Formula; Space group; Case; Theory; Remark; Result
MnPd₆In; Cmmm, #65; -; r²SCAN; -; "density of states within about 0.4 eV of the Fermi level 0.672 states/eV per atom; spin polarisation near the Fermi level -4.93 %; largest spin moment on one atom 4.177 μB"
CdBr₂; -; nanosheet, +2% uniaxial strain in its plane, at right angles to a shortest lattice vector, other dimensions held; MACE-MPA-0+D3(BJ) (machine-learned potential); without LO-TO splitting; highest zone-center phonon 171 cm⁻¹
Sr8SnPbO12; R-3; -1% uniaxial strain along [11-20]; r²SCAN; -; "median energy of the optical transitions 8.725 eV; energy relative to the unstrained cell 0.613 meV/atom; uniaxial stress, positive in tension -1.075 GPa"
V6ON5; I4/mmm; -; HSE06; -; density of states within about 0.4 eV of the Fermi level 0.450 states/eV per atom
LaAlTa₂O₈; I-4, #82; -; PBEsol; -; calculated band gap 3.11 eV
U2Ta; P6/mmm; -; PBEsol; -; "elastic constant C13 65.68 GPa; elastic constant C33 375.4 GPa; elastic constant C44 126.7 GPa; Poisson's ratio (Hill average) 0.197; longitudinal speed of sound in a polycrystal 4.201 km/s; transverse speed of sound in a polycrystal 2.581 km/s"
BaGe₃O₄; P-62c, #190; -; r²SCAN; -; "hole mass (harmonic mean over directions) 0.820 m_e; shear modulus (Hill average) 24.50 GPa; Young's modulus (Hill average) 62.09 GPa; elastic constant C11 50.87 GPa; elastic constant C12 32.54 GPa"
MgZnPt6; Fm-3m; -0.8% biaxial strain in the (111) plane; PET-OMAD-S (machine-learned potential); -; "energy relative to the unstrained cell 2.252 meV/atom; mean in-plane stress, positive in tension -3.027 GPa"